Simulation summary

Formula; Symmetry; Case; Theory; Relative coherence contribution to the lattice thermal conductivity at room temperature (BTE, r2SCAN+U, mass of one element modified) [%]; Ratio of four-phonon to total scattering for heat-transporting modes at room temperature in an r2SCAN+U BTE calculation with the mass of one atomic species altered [%]; κ-weighted median phonon MFP at room temperature with mass substitution on one element (Boltzmann transport, r2SCAN with Hubbard U) [nm]; a-axis lattice thermal conductivity at room temperature (BTE, r2SCAN+U, atomic mass of one element modified) [W/m-K]; κ_lat,b(300 K) from r²SCAN+U BTE calculations with the mass of one atomic species changed [W/m-K]; κL along c at room temperature (r2SCAN+U BTE, modified mass for one element) [W/m-K]
VGaO4; Cmcm; temperature: 300, mass of: Ga, mass: 52.0; Boltzmann equation in r²SCAN+U, with Ga's mass set to 52; 2.76; 3.7; 47.1; 16.71; 12.66; 11.56